1. CH4_ads → CH3_ads + H_ads on silicon-terminated Mo5Si3(110): rev-vdW-DF2 (remark: not checked against measurements) ΔE_rxn (species adsorbed separately) -0.29 eV
2. 3R-MoS2 (No. 160), Mo-site Re (Re_Mo): r²SCAN+rVV10 (remark: the spin is unsure) no. of unpaired e⁻ (charge +1) 0.0, no. of unpaired e⁻ (charge 0) 1, local magnetic moment on the Re atom in charge state 0, within its PAW sphere 0.35 μB
3. amorphous 4:1:1 indium-gallium-zinc oxide, In atom (bonded to 5 O; to 6 O without the defect; 1.94 Å from the defect) at an O vacancy (charge 0; the missing O was bonded to 3 In and 1 Zn; nearest metals In at 1.9 Å, In at 2.0 Å, In at 2.4 Å, Zn at 2.7 Å and Ga at 3.6 Å): r2SCAN (remark: such values missed their lab check, which had only other elements; a learned potential made the glass; it may ionize in a larger cell) ¹¹⁵In quadrupolar coupling constant C_Q -153 MHz, electric field gradient asymmetry parameter 0.68
4. fluorinated monoclinic ZrO2(001), with 7.5 bridging F per nm², recoil ejection of F from the surface, individual trajectory of fluorine recoiling perpendicularly outward from the very top of the slab, initial kinetic energy 8.43 eV, 2 F–Zr bonds to the surface, 0 K, 1.07 nm² cell: r²SCAN molecular dynamics (remark: the fragment may still share charge with the slab where its flight was stopped) restoring force F acting on the recoiling F atom at 5.94 fs 3.00 eV/Å, restoring force F acting on the recoiling F atom at 12.47 fs 2.98 eV/Å, restoring force F acting on the recoiling F atom at 18.62 fs 2.42 eV/Å, restoring force F acting on the recoiling F atom at 27.01 fs 1.75 eV/Å, restoring force F acting on the recoiling F atom at 36.57 fs 1.09 eV/Å, restoring force F acting on the recoiling F atom at 45.35 fs 0.61 eV/Å
5. a-Al2O3 slab with 7.2 surface OH per nm², reaction OH* + APTES → C9H22NO3Si* + H2O (APTES = (3-aminopropyl)triethoxysilane), lateral cell area: 1.11 nm²: HSE06-D3(BJ)//r²SCAN+rVV10 (remark: not checked against measurements; one patch of a glass that a learned potential made; the slab has a lower form) final-state energy with products adsorbed, relative to reactants at infinite separation -1.58 eV, reaction energy from the separated reactants to the separated products -0.64 eV, desorption energy of the gaseous by-product 0.94 eV
6. interstitial H in amorphous InGaZnO4 of low density (5.24 g/cm³), 168-atom sample no. 7: DD-PBE0 (remark: a learned potential made the glass; the activation energy is too high, to judge by measurements) long-range diffusion barrier relative to the most stable site, q = +1 1.51 eV
7. rutile SnO2 (P42/mnm), Mg on Sn's site, charge -2, no free-carrier scattering, 1e20 defects/cm³, averaged over directions: HSE06 (partly with r²SCAN force constants) + T-matrix and Boltzmann transport (remark: the same calculation in r2SCAN missed its lab check on dopants that give free carriers) κ_lat at 300 K with the defects modeled as pure mass disorder 41.2 W/m-K
8. clean Mo(110), reaction EtOH → OEt* + H* (by O-H scission; EtOH = ethanol), lateral cell area: 1.12 nm²: RPBE//r²SCAN+rVV10 (remark: not checked against measurements) final-state energy with products adsorbed, relative to reactants at infinite separation -1.47 eV
9. gaseous Re(OH)4, name: tetrahydroxorhenium: ωB97X-D3(BJ) distance between the central Re atom and a coordinating O atom 1.883 Å, smallest angle between two Re–O bonds at the same Re atom 90 deg, widest angle at rhenium between two Re–O bonds 176 deg
10. Mg/Ru(0001) (single adatom): transition-state theory on r²SCAN+rVV10 (remark: this method missed its lab check on barriers; the program warned about an electronic state; only a scale, as the barrier is under 3 kT) single-path hopping rate in the most favorable direction at 25 °C 1.9e+11 s⁻¹, single-path hopping rate in the most favorable direction at 100 °C 3.2e+11 s⁻¹, single-path hopping rate in the most favorable direction at 250 °C 5.6e+11 s⁻¹, single-path hopping rate in the most favorable direction at 400 °C 7.7e+11 s⁻¹
11. H transfer from HCOOH* to hfac* to form Hhfac* and HCOO* on the Cu(111) surface, Hhfac: hexafluoroacetylacetone (enol), hfac: hexafluoroacetylacetonate: RPBE//rev-vdW-DF2 (remark: not checked against measurements) ΔE_rxn (species adsorbed separately) -0.54 eV
12. wurtzite GaN with Mg on 25% of the cation sites and Ti on 25% of the cation sites, stress-free, one quasi-random Ga24Mg12Ti12N48 cell, single domain: r²SCAN+rVV10 (remark: not checked against measurements) e33 1.36 C/m2, e31 -0.44 C/m2, e15 -0.21 C/m2, clamped-film piezoelectric coefficient e31,f -1.07 C/m2